Computed values

Within r²SCAN + T-matrix, lanthanum replacing gallium (LaGa) in β-gallia (space group C2/m) (octahedral Ga site, neutral) (remark: not checked against measurements) is found to have a resonant frequency of phonon–defect scattering of 1.3 THz.
Ni on C's site in 4H-SiC (space group P63mc) (4H polytype, quasi-cubic (k) C site, neutral) was studied in HSE06 (partly with r²SCAN force constants) + T-matrix (remark: not checked against measurements; from a small supercell, whose images affect the defect strongly), where its resonant frequency of phonon–defect scattering equals 3.8 THz.
Indium replacing aluminum (InAl) in α-aluminium oxide (space group R-3c) (charge -2, In relaxed off the site) was studied in HSE06 (partly with r²SCAN force constants) + T-matrix (remark: not checked against measurements; the defect's scattering is probably a little low; a weak resonance can come from the cell's size), where its resonant frequency of phonon–defect scattering equals 3.2 THz.
Phosphorus replacing nitrogen (PN) in wurtzite aluminium nitride (neutral) was studied in r²SCAN + T-matrix (remark: not checked against measurements), where its resonant frequency of phonon–defect scattering equals 5.4 THz.
Interstitial W in C (space group Fd-3m) (neutral) was studied in HSE06 (partly with r²SCAN force constants) + T-matrix (remark: not checked against measurements; from a small supercell, whose images affect the defect strongly), where its resonant frequency of phonon–defect scattering equals 5.3 THz.
Tin replacing arsenic (SnAs) in zinc blende gallium monoarsenide (space group F-43m) (charge -1) was studied in PBEsol (partly with r²SCAN force constants) + T-matrix (remark: not checked against measurements; the defect's scattering is probably a little low; a weak resonance can come from the cell's size), where its resonant frequency of phonon–defect scattering equals 1.7 THz.
Within HSE06 (partly with r²SCAN force constants) + T-matrix, the arsenic interstitial (As_i) in diamond-cubic germanium (space group Fd-3m) (charge -1) (remark: not checked against measurements; from a small supercell, whose images affect the defect strongly) is found to have a resonant frequency of phonon–defect scattering of 1.3 THz.
Within HSE06 (partly with r²SCAN force constants) + T-matrix, As on In's site in zinc-blende InP (space group F-43m) (charge +2) (remark: not checked against measurements; the defect's scattering is probably a little low; a weak resonance can come from the cell's size) is found to have a resonant frequency of phonon–defect scattering of 3.0 THz.
Within r²SCAN + T-matrix, As on O's site in wurtzite BeO (space group P63mc) (charge -1) (remark: not checked against measurements; the defect's scattering is probably a little low; a weak resonance can come from the cell's size; the change in the bonds probably reaches beyond the atoms calculated) is found to have a resonant frequency of phonon–defect scattering of 5.2 THz.
Within HSE06 (partly with r²SCAN force constants) + T-matrix, ruthenium replacing gallium (RuGa) in wurtzite gallium mononitride (space group P6_3mc) (charge +1) (remark: not checked against measurements; the defect's scattering is probably a little low; a weak resonance can come from the cell's size; from a small supercell, whose images affect the defect strongly) is found to have a resonant frequency of phonon–defect scattering of 3.4 THz.
The aluminum interstitial (Al_i) in elemental silicon-I (charge +1) was studied in r²SCAN + T-matrix (remark: not checked against measurements), where its resonant frequency of phonon–defect scattering equals 7.2 THz.
The arsenic interstitial (As_i) in cubic boron nitride (charge +3) was studied in HSE06 (partly with r²SCAN force constants) + T-matrix (remark: not checked against measurements; the defect's scattering is probably a little low; a weak resonance can come from the cell's size), where its resonant frequency of phonon–defect scattering equals 8.0 THz.
B on Zn's site in zinc-blende ZnSe (space group F-43m) (charge +1) was studied in HSE06 (partly with r²SCAN force constants) + T-matrix (remark: not checked against measurements; the defect's scattering is probably a little low; a weak resonance can come from the cell's size), where its resonant frequency of phonon–defect scattering equals 3.1 THz.
Within PBEsol (partly with r²SCAN force constants) + T-matrix, yttrium replacing gallium (YGa) in IGZO (space group R3m) (ordered model, neutral) (remark: not checked against measurements; the real, disordered material conducts heat much less well) is found to have a resonant frequency of phonon–defect scattering of 2.4 THz.
Within r²SCAN + T-matrix, calcium replacing silicon (CaSi) in zinc blende GeSi (ordered model, charge -2, Ca relaxed off the site) (remark: not checked against measurements; the real, disordered material conducts heat much less well) is found to have a resonant frequency of phonon–defect scattering of 1.8 THz.
Selenium replacing oxygen (SeO) in zincite (zinc monoxide) (neutral) was studied in r²SCAN + T-matrix (remark: not checked against measurements), where its resonant frequency of phonon–defect scattering equals 2.1 THz.
Boron replacing arsenic (BAs) in cubic indium monoarsenide (space group F-43m) (charge -2) was studied in PBEsol (partly with r²SCAN force constants) + T-matrix (remark: not checked against measurements; the defect's scattering is probably a little low; a weak resonance can come from the cell's size; the host's gap nearly or wholly closes in this functional), where its resonant frequency of phonon–defect scattering equals 2.2 THz.
Tin replacing aluminum (SnAl) in zinc blende aluminium arsenide (space group F-43m) (charge +1) was studied in r²SCAN + T-matrix (remark: not checked against measurements; the defect's scattering is probably a little low; a weak resonance can come from the cell's size), where its resonant frequency of phonon–defect scattering equals 2.1 THz.
Within HSE06 (partly with r²SCAN force constants) + T-matrix, P on N's site in beta-Si3N4 (space group P63/m) (6h N site, neutral, P relaxed off the site) (remark: not checked against measurements; this method makes the pure crystal's conductivity far too high) is found to have a resonant frequency of phonon–defect scattering of 4.8 THz.